At the HSE06@PBE level, GeSi2N4 [Imma] (-0.8% biaxial strain in the (001) plane) shows a calculated band gap of 3.19 eV.